## TiTaV<sub>2</sub>O<sub>6</sub> (space group P1)
r2SCAN+U results
energy above the convex hull: 22 meV atom⁻¹
density ρ: 6.42 g/cm³
energy of formation including the spin-orbit interaction: -2.794 eV/atom

## SrPdPtAl2 (space group P4/nmm)
r²SCAN results
maximum ρλ over the transport axes: 30.7 ×10⁻¹⁶ Ω m²

## YGaGe (space group I4<sub>1</sub>md)
r²SCAN results
unscreened plasma frequency: 2.72 eV
root mean square (RMS) electron velocity on the Fermi surface: 4.77 ×10⁵ m/s
ρλ: 34.5 ×10⁻¹⁶ Ω m²
minimum plasma energy ħω_p: 2.70 eV
maximum Drude plasma frequency: 2.74 eV
ρλ product along the best axis: 33.4 ×10⁻¹⁶ Ω m²

## Rb<sub>2</sub>TiIBr<sub>5</sub> (space group I4mm)
r2SCAN+rVV10 results
conduction-band density-of-states effective mass: 7.0 m0
effective density of states in the conduction band at 300 K: 4.6e+20 cm^-3
energy of the next conduction band above the lowest one: 0.00 eV
hole effective mass: 1.1 m0
hole density-of-states effective mass: 2.4 m0
effective density of states in the valence band at 300 K: 9.4e+19 cm^-3